First-principles data

Calculations on Li2Mn2OSe2 (I4/mmm) with r2SCAN+rVV10 yield a ΔEf of -1.4 eV atom⁻¹. With r²SCAN, we obtain for Cs2KAlF6 (P1) a ΔEf of -3.4 eV atom⁻¹.